{"formula": "In7GaP5Sb3", "sg": "R3m", "case": "+1.5% biaxial strain in the (0001) plane", "xc": "r²SCAN+SOC", "strain energy per atom [meV/atom]": 4.707, "average of the two in-plane principal stresses (tension taken as positive) [GPa]": 1.732}
{"formula": "AlB₄N₅", "sg": "I-4, tetragonal", "case": "under uniaxial strain of +3% in the [001] direction", "xc": "PET-MAD-S 1.6 (machine-learned potential)", "strain energy per atom [meV/atom]": 10.09, "tension-positive uniaxial stress [GPa]": 16.12}
{"formula": "δ-Al3Ni2", "sg": "P-3m1", "case": "+1.5% shear strain between [1-100] and [11-20]", "xc": "EAM (force field)", "strain energy per atom [meV/atom]": 0.433, "σ_shear [GPa]": 0.687}
{"formula": "Fe2Pt5Ni3", "sg": "C2/m", "case": "-2% uniaxial strain along [010]", "xc": "MACE-MPA-0 (machine-learned potential)", "strain energy per atom [meV/atom]": 2.153, "tension-positive uniaxial stress [GPa]": -2.508}